Calculated properties

Calculations on a surface F atom (bonded to Al; level with the adsorbate-free surface's top heavy atom; one of 5 alike) beside intact adsorbed AlCl3 on F-covered AlN(0001) (3 F per 4 topmost Al) (coverage 1.00 per nm²) with HSE06 ΔSCF on r²SCAN+rVV10 geometries (remark: its lab check passed, but had no case like this; the slab has an unscreened polarization field; partly dissociated, with a bond stretched by over 18%; the slab's own field lowers the top's lines by roughly 0.55 eV against the substrate's; at best metastable, as a reacted form is lower; a bond of the surface opens) yield a BE(F 1s) relative to E_vac of the surface prior to adsorption (single-line experimental calibration) of 690.11 eV.

Calculations on a surface F atom (bonded to Hf, and to Zr of the adsorbate; 0.1 Å below the adsorbate-free surface's top heavy atom) beside intact adsorbed ZrCl4 on fluorinated (-111) facet of m-HfO2 (θ_F = 18.3 nm⁻²) (coverage 0.76 per nm²) with r²SCAN ΔSCF on r²SCAN+rVV10 geometries (remark: its lab check passed, but had no case like this; the surface is metastable, as it has a lower form; partly dissociated, with a bond stretched by over 18%) yield a BE(F 1s) relative to E_vac of the surface prior to adsorption (single-line experimental calibration) of 692.43 eV.